Calculations on O on Sb's site in InAlSb2 (R3m) (site 3a at 0 0 0.62) with HSE yield a (1+/1-) level relative to the valence band maximum of 0.34 eV and a (1+/1-) level's depth below the conduction band minimum of 0.82 eV. With r²SCAN, we obtain for an Ir3NiO6(11-1) slab (P2/m) (O termination above 2 O) a surface energy of 1.31 J m⁻². With HSE, we obtain for F_O in monoclinic hafnia (P2_1/c) (remark: shallow levels aren't counted) a max. stable charge state of 1 e and a minimum stable defect charge q of -1 e. Calculations on Mg_In in InBiTeS2 (P2_1/m) (in the growth limit that most favours this defect) with r2SCAN+rVV10 with HSE06 band edges yield a defect formation energy ΔH_D,q (q = +1, E_F = E_V) of 1.08 eV, a defect formation energy ΔH_D,q (q = 0, E_F = E_V) of 1.20 eV and a defect formation energy ΔH_D,q (q = -1, E_F = E_V) of 1.43 eV. With r2SCAN with HSE06 band edges, we obtain for Li_i in B3 magnesium sulfide (in the growth limit that most favours this defect) a formation energy ΔE_f with the Fermi level at the center of the bandgap of -0.54 eV. Calculations on TmNa2RbF6 (R3) with r²SCAN yield a ΔE_f of -3.57 eV atom⁻¹. Calculations on Sn2BaCl6 (C2/m) with HSE yield a computed E_g (1L) of 4.59 eV. With HSE, we obtain for the Al_Zr–Sc_Hf pair in ordered Hf0.5Zr0.5O2 (Pc) (ordered alloy) (remark: the host may rearrange around Al_Zr–Sc_Hf(0); Al_Zr–Sc_Hf can rearrange into a lower defect) a metastable (1+/0) level relative to the valence band maximum of 0.38 eV, a metastable (1+/0) level's depth below the conduction band minimum of 5.20 eV, a metastable (0/1-) level relative to the valence band maximum of 1.71 eV and a metastable (0/1-) level's depth below the conduction band minimum of 3.87 eV. With r2SCAN with HSE06 band edges, we obtain for Zn_i in ceria (cerium dioxide) (remark: further charges may be stable) a (2+/1+) level relative to the valence band maximum of 3.08 eV and a (2+/1+) level's depth below the conduction band minimum of 0.43 eV. Calculations on the (110) surface of zincochromite (zinc chromite) (a half layer of O termination above a half layer of Cr, a half layer of O and ZnCrO2, from the bulk band edges) with r2SCAN+U yield an EA of 3.03 eV. Calculations on migration of the Ar interstitial in zinc-blende ZnTe (net charge 0) with r²SCAN (remark: this method missed its lab check) yield an energy barrier for migration in three dimensions of 0.95 eV. Calculations on Al_C in MgB12C2 (Imma) with r2SCAN with HSE06 band edges yield a number of unpaired electrons per defect of charge +3 of 0.00, a number of unpaired electrons per defect of charge +2 of 1, a number of unpaired electrons per defect of charge +1 of 0.00 and a number of unpaired electrons per defect of charge -1 of 0.00.